DFT results

At the rev-vdW-DF2 level, copper aluminum selenide (space group P42/m, No. 84) (remark: doubtful: it includes the strain energy of another functional's geometry) shows a total-energy difference E − E_I-42d of 121.9 meV atom⁻¹.
At the r2SCAN+D3(BJ) level, orthorhombic silicon(IV) sulfide (space group Ibam, No. 72) shows a total-energy difference E − E_I-42d of -1.33 meV atom⁻¹.